Simulation summary

r2SCAN+rVV10 run on α-cristobalite SiO2(101) with 4.9 single silanols per nm², band of the Hf-O stretch of OH bonded to Hf (the lower in wavenumber of 2 such; one mode per cell) at the reacting site after the step O-HfCl2(OH)* + H2O → O-HfCl(OH)2* + HCl (earlier: HfCl4 binds at O-H and loses Cl as HCl, then H2O replaces the grafted group's Cl with OH, releasing HCl), 1.6 nm² cell (remark: the product may have lower forms) finished: mean bond distance of the stretching bonds = 2.003 Å, interatomic force constant along the bond axis, from the Cartesian Hessian = 16.2 eV/Å²